Formula, Functional, "d_TS(ad–Ag), shortest, lowest-barrier hop [Å]", "Adatom height at the transition state of the easiest hop, relative to the clean surface's outermost atom [Å]", Bader charge at the saddle point of the lowest-barrier hop [e], Adatom spin moment magnitude (Hirshfeld) at the lowest-barrier hopping saddle point [μB]
individual molybdenum atom adsorbed on the (111) surface of silver under an equibiaxial compressive strain of 3%, r²SCAN+rVV10, 2.77, 2.25, 0.38, 4.67